First-principles data

- K2CdPt2O6 [C2/m]: r2SCAN elastic stiffness constant C44 27.4 GPa, elastic stiffness constant C55 26.4 GPa, elastic stiffness constant C66 56.5 GPa, elastic stiffness constant C15 -9.8 GPa, elastic stiffness constant C25 15.8 GPa, elastic stiffness constant C35 2.7 GPa
- LiFe(SeO4)Cl [P21/m]: r2SCAN+U electron occupation of the 2p subshell per oxygen atom 5.0, VBM-referenced center of mass of the occupied O 2p partial DOS -4.06 eV
- BaAg2P4 [Fddd]: r2SCAN average volume per atom 22 Å3/atom
- HgSn2As2 [R-3m], Mössbauer signal from 119Sn nuclei: r2SCAN+rVV10 Sn Mössbauer isomer shift with respect to CaSnO3 or SnO2 2.19 mm/s, ΔEQ(Sn) -0.15 mm/s, principal component of the electric field gradient at the tin site 1.80 ×10²¹ V/m², (Vxx − Vyy)/Vzz at the Sn site 0.00
- Sc8GaTe3 [Pm]: r2SCAN closest Sc–Ga contact distance 2.76 angstrom, closest Sc–Te contact distance 2.85 angstrom
- ZnAlCrO4 [Imma]: r2SCAN+U bandgap pressure coefficient αP 9.5 meV/GPa, calculated volume deformation potential of the band gap aV -1.95 eV, calculated volume deformation potential of the minimum direct band gap -1.72 eV, volume scaling exponent of the magnetic moment 0.18, incompressibility K 205 GPa
- Y2Zr24O51 [Pmm2]: r2SCAN shifted to the HSE06 gap na(589 nm) 2.24, refractive index nb at 589 nm 2.23, refractive index for 589 nm light polarised parallel to the c-axis 2.13
- SrYNiO4 [I4mm]: r2SCAN+U electron occupation of the 4d subshell per yttrium atom 1.2, barycentre of the filled part of the Y 4d band referenced to the Fermi energy -3.14 eV, electron occupation of the 3d subshell per nickel atom 8.1, barycentre of the filled part of the Ni 3d band referenced to the Fermi energy -3.91 eV, electron occupation of the 2p subshell per oxygen atom 5.1, barycentre of the filled part of the O 2p band referenced to the Fermi energy -2.90 eV